DFT results

Formula	System	Method	Remark	Defect magnetic moment μ in the q = -2 state [Bohr magnetons]
monoclinic hafnia	Sr-Mg pair (Sr_{Hf}–Mg_{Hf})	HSE06	the host may rearrange around Mg_Hf–Sr_Hf(-2)	0